Calculated properties

DFT (r2SCAN) run on Nb₃₆Ga₁₇C₁₈As in P-6m2 finished: elastic shear modulus = 109 GPa, Young's modulus = 274 GPa